[PBEsol+DMFT] (11-20)-oriented dhcp FeH surface, 5.2 Å thick film: calculated band gap = 0.00 eV
[rVV10] Bi2SbGaTe6 (Pm), sheet, 2 layers (remark: doubtful: the gap is so narrow that the bands may be crossed or inverted): calculated band gap = 0.04 eV
[hybrid DFT (HSE06)] (100)-oriented tetragonal ordered Mg0.5Hg0.25Zn0.25S surface (#121), 5.7 Å thick film: calculated band gap = 3.03 eV
[DFT-PBEsol] (010)-oriented monoclinic InSbTe4 surface (#12), 4.3 Å thick film (remark: doubtful: the gap is so narrow that the bands may be crossed or inverted): calculated band gap = 0.08 eV
[DFT-PBEsol] Zr4PtIn2Ga (I4/mmm): calculated band gap = 0.00 eV
[SCAN] orthorhombic PtPdMg4H8 (#65): calculated band gap = 0.00 eV
[HISS] In2Pd4Ca, (100) slab, around 8 Å in thickness, indices relative to the ordered structure's axes, outermost In exchanged for Ga: calculated band gap = 0.00 eV
[hybrid DFT (HSE06)] Y2NiZn, (110) film, about 10 Å thick, with Lu for the outermost Y: calculated band gap = 0.00 eV
[HISS+SOC] (001)-oriented monoclinic Ba3Si2As4 surface (#15), 6.5 Å thick film: calculated band gap = 1.53 eV
[r2SCAN+rVV10] monoclinic TiSbSe4 (#12), 2D sheet, 1-layer: calculated band gap = 0.00 eV
[hybrid DFT (HSE06)] tetragonal GaZn3Pt4 (#139): calculated band gap = 0.00 eV
[hybrid DFT (HSE06)] Ni5Mg, (010) slab, about 11 Å thick, with platinum in place of the outermost nickel: calculated band gap = 0.00 eV
[hybrid DFT (HSE06)] (100)-oriented tetragonal MoWTa surface (#107), 12.7 Å thick film: calculated band gap = 0.00 eV
[DFT-PBEsol] (001)-oriented tetragonal CuNi2 surface (#141), 5.2 Å thick film: calculated band gap = 0.00 eV
[DFT-PBEsol] tetragonal Sn2La4O (#139): calculated band gap = 0.00 eV
[DFT-PBEsol] hexagonal Ca3Sr3As4P2 (#189) (remark: doubtful: the gap is so narrow that the bands may be crossed or inverted): calculated band gap = 0.05 eV
[hybrid DFT (HSE06)] (0001)-oriented hexagonal Sn2V surface (#181), 7.3 Å thick film: calculated band gap = 0.00 eV
[LDA (VWN)] tetragonal Rh5Y4Ca (#123): calculated band gap = 0.00 eV
[r2SCAN+D3(BJ)] (11-20)-oriented rhombohedral AlPdSrBa surface (#160), 4.4 Å thick film: calculated band gap = 0.00 eV
[DFT (LDA)] (010)-oriented monoclinic CuScSrTe3 surface (#11), 8.4 Å thick film: calculated band gap = 1.20 eV
[DFT (r2SCAN)] (001)-oriented monoclinic CsC2N5 surface (#15), 6.0 Å thick film: calculated band gap = 4.99 eV
[TASK] tetragonal HfGeSe (#129): calculated band gap = 0.00 eV
[DFT-PBEsol] (001)-oriented orthorhombic IrZr surface (#63), 4.3 Å thick film: calculated band gap = 0.00 eV
[HISS+SOC] (100)-oriented tetragonal SnPt2Y2 surface (#127), 7.6 Å thick film: calculated band gap = 0.00 eV